First-principles data

- polar o-HfO₂ with 3.12% of the cations replaced by Ba and 1.56% of the O sites left vacant as compensation, film orientation (111), +1% biaxial strain, Hf₃₁BaO₆₃ simulation cell, one quasi-random structure: r2SCAN meta-GGA (remark: not checked against measurements) a-axis lattice constant 5.293 angstrom, b lattice parameter 5.054 angstrom, unit-cell edge c 5.101 angstrom
- 4H-carborundum, boron interstitial, 4H polytype, charge +3, C3v symmetry, local vibrational mode: the 2nd highest of 2, 2-fold degenerate, in a phonon gap: RPBE at r2SCAN's lattice (remark: its lab check passed, but had no case like this) mode frequency (harmonic) 649 cm^-1
- SiO₂(101) surface (α-cristobalite) bearing 4.9 OH/nm² as single silanols, reaction O-H* + SiMe3Cl → O-SiMe3* + HCl (first ligand exchange), in-plane supercell area 1.63 nm²: r2SCAN+rVV10 zero-point correction to E_a from the adsorbed state 0.01 eV, ΔE_ZPE of the TS with respect to the separated reactants 0.03 eV, ZPE(adsorbed state before reaction) − ZPE(separated reactants) 0.02 eV, zero-point vibrational energy (ZPVE) correction to the reaction energy between separated reactants and separated products -0.11 eV
- diamond (carbon), substitutional oxygen atom: r2SCAN with HSE06 band edges (remark: the host's gap may be too narrow) (2+/1+) level relative to the valence band maximum 0.46 eV, (2+/1+) level's depth below the conduction band minimum 4.84 eV